DFT results

When monoclinic KNa2RbS3SeZr (Cm, No. 8) is calculated with LDA (remark: doubtful: the cell and its end members may not have kept one structure), the ΔE_mix vs. P1 Rb2Na2ZrS3Se and P1 K2Na2ZrS3Se is -0.200 meV per atom.